Simulation summary

Within PBE, an In_{Ga}⁰ center in trigonal InGaBAs₃ [P3m1, #156] (24-atom host supercell) is found to have an avg. 1NN radial relaxation around the defect (+ outward, − inward) of 0.116 Å and a max. displacement of host atoms of 0.118 Å.
Within PBEsol, a Mn_{Si}⁰ center in cubic Mn₂FeSi [Fm3̄m, #225] (32-atom host supercell) (remark: not the ground state; doubtful) is found to have an avg. 1NN radial relaxation around the defect (+ outward, − inward) of 0.003 Å and a max. displacement of host atoms of 0.036 Å.
A v_{Se}⁰ center (site 4 of 7) in trigonal W₃MoSSe₇ [P3m1, #156] (36-atom host supercell) was studied in PBE+D3(BJ), where its avg. 1NN radial relaxation around the defect (+ outward, − inward) equals -0.080 Å and its max. displacement of host atoms equals 0.090 Å.
Within PBE, a v_{Si}⁰ center (site 1 of 2) in orthorhombic PtPdSi₂ [Pmn2₁, #31] (32-atom host supercell) is found to have an avg. 1NN radial relaxation around the defect (+ outward, − inward) of 0.004 Å and a max. displacement of host atoms of 0.129 Å.
A Sb_{In}⁰ center in CuAu-ordered In₀.₅Ga₀.₅Sb (32-atom host supercell) was studied in PBE, where its avg. 1NN radial relaxation around the defect (+ outward, − inward) equals 0.116 Å and its max. displacement of host atoms equals 0.124 Å.
A v_{Mo}⁰ center in trigonal MoP [P3m1, #156] (36-atom host supercell) was studied in PBE, where its avg. 1NN radial relaxation around the defect (+ outward, − inward) equals -0.043 Å and its max. displacement of host atoms equals 0.054 Å.
A v_{Mn}⁰ center in monoclinic MgMnO₂ [C2/m, #12] (32-atom host supercell) was studied in r²SCAN, where its avg. 1NN radial relaxation around the defect (+ outward, − inward) equals 0.132 Å and its max. displacement of host atoms equals 0.267 Å.
A v_{Sb}⁰ center (site 5 of 6) in trigonal Sb₂STe₂ [P3m1, #156] (45-atom host supercell) was studied in PBE+D3(BJ), where its avg. 1NN radial relaxation around the defect (+ outward, − inward) equals 0.135 Å and its max. displacement of host atoms equals 0.298 Å.
A Ce_{Al}⁰ center in MgCu2-type CeAl₂ (24-atom host supercell) was studied in PBEsol, where its avg. 1NN radial relaxation around the defect (+ outward, − inward) equals 0.139 Å and its max. displacement of host atoms equals 0.159 Å.
A v_{Pd}⁰ center in monoclinic Pt₃PdSi₄ [Pm, #6] (32-atom host supercell) was studied in PBE, where its avg. 1NN radial relaxation around the defect (+ outward, − inward) equals -0.107 Å and its max. displacement of host atoms equals 0.247 Å.
Within PBE, a v_{Ta}⁰ center (site 2 of 2) in tetragonal ordered Ta₀.₇₅Nb₀.₂₅C [P4/mmm, #123] (32-atom host supercell) is found to have an avg. 1NN radial relaxation around the defect (+ outward, − inward) of 0.031 Å and a max. displacement of host atoms of 0.086 Å.
Within PBEsol, an Al_{In}⁰ center in monoclinic InGaAl₂N₄ [Pm, #6] (32-atom host supercell) is found to have an avg. 1NN radial relaxation around the defect (+ outward, − inward) of -0.195 Å and a max. displacement of host atoms of 0.205 Å.
A v_{Cs}⁰ center in Cs₂SnI₆ double perovskite (36-atom host supercell) was studied in PBE, where its avg. 1NN radial relaxation around the defect (+ outward, − inward) equals 0.063 Å and its max. displacement of host atoms equals 0.066 Å.
Within PBEsol, a neutral O vacancy (next to 1 Hf and 2 Zr) in HfZrO4 [I-4m2] (30-atom cell) is found to have an avg. 1NN radial relaxation around the defect (+ outward, − inward) of -0.003 Å and a max. displacement of host atoms of 0.052 Å.
Within PBEsol, a v_{O}⁰ center (site 4 of 4) in monoclinic LuScSi₂O₇ [C2, #5] (33-atom host supercell) is found to have an avg. 1NN radial relaxation around the defect (+ outward, − inward) of -0.211 Å and a max. displacement of host atoms of 0.214 Å.
Within PBEsol, a Va_{O}⁰ center (2-fold site) in orthorhombic VO₂ [Pnma, #62] (24-atom host supercell) is found to have an avg. 1NN radial relaxation around the defect (+ outward, − inward) of 0.204 Å and a max. displacement of host atoms of 0.293 Å.
Within PBE, a v_{Hf}⁰ center (site 1 of 2) in hexagonal HfC [P6₃mc, #186] (32-atom host supercell) is found to have an avg. 1NN radial relaxation around the defect (+ outward, − inward) of 0.149 Å and a max. displacement of host atoms of 0.226 Å.
A v_{Ge}⁰ center in beta-Ge₃N₄ [P6₃/m, #176] (28-atom host supercell) was studied in PBEsol, where its avg. 1NN radial relaxation around the defect (+ outward, − inward) equals 0.022 Å and its max. displacement of host atoms equals 0.244 Å.
A v_{In}⁰ center (site 2 of 2) in orthorhombic InAlGaN₃ [Pmm2, #25] (24-atom host supercell) was studied in PBE, where its avg. 1NN radial relaxation around the defect (+ outward, − inward) equals 0.225 Å and its max. displacement of host atoms equals 0.260 Å.
Within PBE, a neutral Ag-on-Al antisite in AgAl [R-3m] (32-atom cell) is found to have an avg. 1NN radial relaxation around the defect (+ outward, − inward) of 0.028 Å and a max. displacement of host atoms of 0.074 Å.
Within PBEsol, a S_{Se}⁰ center in rhombohedral PbSnSSe [R3m, #160] (28-atom host supercell) is found to have an avg. 1NN radial relaxation around the defect (+ outward, − inward) of -0.057 Å and a max. displacement of host atoms of 0.062 Å.
Within PBE, a neutral N vacancy (next to 1 Al, 2 In and 1 Sc) in ScInAl2N4 [Pm] (32-atom cell) is found to have an avg. 1NN radial relaxation around the defect (+ outward, − inward) of 0.013 Å and a max. displacement of host atoms of 0.432 Å.
A Pb_{Sr}⁰ center in orthorhombic Sr₂PbO₄ [Pbam, #55] (28-atom host supercell) was studied in PBEsol, where its avg. 1NN radial relaxation around the defect (+ outward, − inward) equals 0.025 Å and its max. displacement of host atoms equals 0.095 Å.
An As_{P}⁰ center (next to 3 Al and 1 In) in rhombohedral InAl₄P₂As₃ [R3m, #160] (30-atom host supercell) was studied in PBEsol, where its avg. 1NN radial relaxation around the defect (+ outward, − inward) equals 0.063 Å and its max. displacement of host atoms equals 0.068 Å.